Simulation summary

According to r2SCAN+rVV10, a (001)-oriented tetragonal PbZr0.5Ti0.5O3 film (P4mm) sandwiched between shorted oxygen-terminated RuO2(101) electrodes (11 cation planes thick, ending in PbO, ordered alloy, rutile RuO2 strained to fit the film, single domain, at the interface that the polarization points toward) (remark: not checked against measurements; the electrode is strained by up to 5.5%; an interface reacted; the film reconstructed here) has an areal density of contacts from the film's Pb to the electrode's O of 8.4 per nm², a shortest length of contacts from the film's Pb to the electrode's O of 2.26 Å, a mean length of contacts from the film's Pb to the electrode's O of 2.36 Å, an areal density of contacts from the film's Pb to the electrode's Ru of 8.4 per nm², a shortest length of contacts from the film's Pb to the electrode's Ru of 2.83 Å and a mean length of contacts from the film's Pb to the electrode's Ru of 3.22 Å.